[r2SCAN] Ag3PO4 (211) (P-43n), top layer O, then Ag, from the bulk band edges: electron affinity χ = 5.87 eV
[HSE06] YRuO3 (Pnma), (001) surface, ending in 2 O over O, from the bulk band edges: electron affinity χ = 3.37 eV
[HSE06] double perovskite WMgCa2O6 (10-1), top layer O, then O, from the bulk band edges: electron affinity χ = 3.16 eV
[r2SCAN] Hf3SiO8 (111) (P-43m), top layer 3 O, then O and Hf3Si, from the bulk band edges: electron affinity χ = 3.47 eV